sodium potassium niobate in Imm2 was studied in r2SCAN, where its density equals 4.48 g/cm³, its energy above competing phases equals 14 meV/atom and its cohesive energy equals 5.93 eV/atom. Experiment gives K0.5Na0.5NbO3 (alloy, monoclinic perovskite) a density of 4.54 g/cm³ (ceramic, X-ray density, X-ray diffraction).
Hg3Mo2O8 in C2/m was studied in r2SCAN+D4, where its net magnetic moment equals 0.00 μB per atom.
Within HSE06, tetragonal silicon(IV) sulfide in I-42d is found to have a calculated least direct gap of 3.96 eV.
Within r2SCAN, CCsF2O3Sb in P2_1 is found to have a calculated band gap of 4.71 eV.